DFT results

La2NiAu3Ge4 in P-4m2, neutral Ge vacancy (site 2 of 3), supercell size: 30 atoms
functional: AM05
density of states within about 0.4 eV of the Fermi energy: 0.525 states/eV per atom

Ta3Fe in Pm-3n
functional: GAM
density of states within about 0.4 eV of the Fermi energy: 0.797 states/eV per atom

Cu2InSn in Pmc21
functional: DFT-r2SCAN
density of states within about 0.4 eV of the Fermi energy: 0.320 states/eV per atom

Ca5Ir3O12 in P-62m, O-site Cl (4-fold site), 1 of 24 replaced
functional: DFT-HSE06
density of states within about 0.4 eV of the Fermi energy: 0.258 states/eV per atom

IrPt2CuAl8 in C222, neutral Pt vacancy (next to 8 Al and 2 Ir), 36-atom cell
functional: DFT-r2SCAN
density of states within about 0.4 eV of the Fermi energy: 0.376 states/eV per atom

Hf2CoNiSi4 in Pm
functional: DFT-PBEsol
density of states within about 0.4 eV of the Fermi energy: 0.348 states/eV per atom

tetragonal Fe2B in I4/mcm, O substituting for B, 12.5% O
functional: DFT (LDA)
density of states within about 0.4 eV of the Fermi energy: 0.719 states/eV per atom
DOS spin polarization near EF: -34.61 %
total magnetic moment per cell: 34.79 Bohr magnetons
maximum local spin moment: 2.470 Bohr magnetons

Fe3PtNi4 in Cmmm
functional: r2SCAN+rVV10
density of states within about 0.4 eV of the Fermi energy: 0.545 states/eV per atom
DOS spin polarization near EF: -49.22 %
maximum local spin moment: 3.138 Bohr magnetons

KCuF3 in Pm-3m, Fe substituting for Cu, 1 in 7
functional: DFT-r2SCAN
remark: doubtful: two programs disagree under PBEsol
density of states within about 0.4 eV of the Fermi energy: 0.163 states/eV per atom
total magnetic moment per cell: 0.000 Bohr magnetons

Mo3Si5C8 in R3m
functional: DFT (LDA)
density of states within about 0.4 eV of the Fermi energy: 0.368 states/eV per atom

SrNi2Si in Pmmn, neutral Si on the Ni site, supercell size: 32 atoms
functional: DFT-PBEsol
density of states within about 0.4 eV of the Fermi energy: 0.504 states/eV per atom

Zr7Te in Fm-3m, Te-site Cl, 1 of 4 replaced
functional: DFT-r2SCAN
density of states within about 0.4 eV of the Fermi energy: 1.148 states/eV per atom

WTiMo2Te8 in P1, neutral Ti on the Mo site (site 1 of 2), supercell size: 24 atoms
functional: DFT-r2SCAN
density of states within about 0.4 eV of the Fermi energy: 0.590 states/eV per atom

MgYAu2 in Fm-3m, Au-site Ni, 1 of 16 replaced
functional: DFT-HSE06
density of states within about 0.4 eV of the Fermi energy: 0.469 states/eV per atom

SnZnGe2O6 in R3, neutral Sn vacancy, supercell size: 40 atoms
functional: MS-B86bl
density of states within about 0.4 eV of the Fermi energy: 0.021 states/eV per atom

Sr2PdPt3Sb4 in P-4m2, neutral Pd on the Sb site (site 3 of 3), supercell size: 30 atoms
functional: DFT-r2SCAN
density of states within about 0.4 eV of the Fermi energy: 0.443 states/eV per atom